Ta2TiC3 [No. 71] / DFT-LDA / density of states within about 0.2 eV of the Fermi energy: 0.312 states/eV per atom
Cd5Ga3 [Pmmm] / PW91 (remark: doubtful) / density of states within about 0.2 eV of the Fermi energy: 0.344 states/eV per atom
AuAsSSe [Amm2], at 1 GPa / LAK / density of states within about 0.2 eV of the Fermi energy: 0.147 states/eV per atom
Fe3Co2Ni [Cmmm] / DFT (PBEsol) / density of states within about 0.2 eV of the Fermi energy: 0.937 states/eV per atom / spin polarization P close to the Fermi level: -69.87 % / maximum local spin moment: 2.657 μB
Ba2SbTaO6 [No. 123], pressure: 8 GPa / DFT (r2SCAN) (remark: doubtful) / density of states within about 0.2 eV of the Fermi energy: 0.134 states/eV per atom
AuCu3-type lanthanum tristannide / DFT (PBEsol) / density of states within about 0.2 eV of the Fermi energy: 0.583 states/eV per atom
NbWO5 [I4mm], at 20 GPa / DFT (PBE) / density of states within about 0.2 eV of the Fermi energy: 0.175 states/eV per atom
NbTi3C2Si2 [No. 25], biaxial ε∥ = -0.5%, (010) plane / optB88-vdW / density of states within about 0.2 eV of the Fermi energy: 0.674 states/eV per atom / elastic strain energy: 0.518 meV per atom / half-trace of the in-plane stress tensor (compression negative): -1.520 GPa
Hf3TiN4 [Cmmm], +2% biaxial strain in the (100) plane / DFT (PBE) / density of states within about 0.2 eV of the Fermi energy: 0.377 states/eV per atom / elastic strain energy: 13.76 meV per atom / half-trace of the in-plane stress tensor (compression negative): 9.761 GPa
LaPt5 [No. 191] / optB88-vdW (remark: doubtful) / density of states within about 0.2 eV of the Fermi energy: 0.756 states/eV per atom
alpha-molybdenum diboride [No. 191], strained +1.5% in shear between [0001] and [11-20] / DFT (r2SCAN) / density of states within about 0.2 eV of the Fermi energy: 0.477 states/eV per atom / average electron speed at the Fermi level: 6.649 10⁵ m/s / elastic strain energy: 0.934 meV per atom / τ: 2.308 GPa
LiAg2As [No. 225] / DFT (PBEsol) / density of states within about 0.2 eV of the Fermi energy: 0.144 states/eV per atom